DFT results

chalcopyrite ZnGeAs₂ by r2SCAN => lattice contribution to the thermal conductivity along a at 300 K (Boltzmann transport, r2SCAN functional) 19.30 W/m-K, phonon thermal conductivity along b at 300 K from r²SCAN Boltzmann transport calculations 19.30 W/m-K, c-axis phonon thermal conductivity κph at T = 300 K (Boltzmann transport equation, r²SCAN meta-GGA) 20.18 W/m-K, r2SCAN BTE mean free path Λ50 at 50% thermal conductivity accumulation at 300 K 209.9 nm, lattice contribution to the thermal conductivity at 300 K (directional average, single isotope per element, r2SCAN + BTE) 20.21 W/m-K, Γ_4ph/Γ_total of heat-carrying phonons at 300 K (r2SCAN, BTE) 8.0 % [expt.: thermal conductivity 0.114 W/(cm K) (chalcopyrite), thermal conductivity 11.3 W/(m K) (298 K)]
Be₂MgTe₃ (Cc) by r2SCAN => lattice contribution to the thermal conductivity along a at 300 K (Boltzmann transport, r2SCAN functional) 16.04 W/m-K, phonon thermal conductivity along b at 300 K from r²SCAN Boltzmann transport calculations 14.87 W/m-K, c-axis phonon thermal conductivity κph at T = 300 K (Boltzmann transport equation, r²SCAN meta-GGA) 15.68 W/m-K, r2SCAN BTE mean free path Λ50 at 50% thermal conductivity accumulation at 300 K 135.9 nm, lattice contribution to the thermal conductivity at 300 K (directional average, single isotope per element, r2SCAN + BTE) 17.51 W/m-K, Γ_4ph/Γ_total of heat-carrying phonons at 300 K (r2SCAN, BTE) 9.1 %